Simulation summary

| formula | symmetry | method | result |
|---|---|---|---|
| tetragonal Zr₄NbAl₃ | P4/mmm, no. 123 | DFT (r2SCAN) | interband ε2 at 3 eV 18; interband ε2 at 5 eV 8.1 |
| monoclinic CeYO₂Se | Cm, no. 8 | DFT (r2SCAN) | electron effective mass 2.10 m₀ |
| orthorhombic ordered LaGa₀.₅Al₁.₅ | Pmm2, no. 25 | DFT (r2SCAN) | interband ε2 at 3 eV 13; interband ε2 at 5 eV 9.6 |
| orthorhombic Rb₅(HF₂)F₄·2H₂O | Pccn, no. 56 | r2SCAN shifted to the HSE06 gap | absorption threshold for vertical transitions at α = 1 μm⁻¹ 7.91 eV; theoretical onset–gap separation (E_onset − E_gap) 0.38 eV; absorption threshold for vertical transitions at α = 10 μm⁻¹ 9.19 eV; α_direct at λ = 589 nm 0.00 per μm; ideal solar cell efficiency for a 0.5 μm thick absorber with direct absorption only 0.0 % |